* SiSrON glass (32.1 at.% Si, 7.5 at.% Sr, 37.4 at.% O and 22.9 at.% N): r2SCAN+rVV10 (remark: a learned potential made the glass) average Born effective charge of N -2.17 e, average Born effective charge of O -1.87 e, average Born effective charge of Si 3.15 e, average Born effective charge of Sr 2.48 e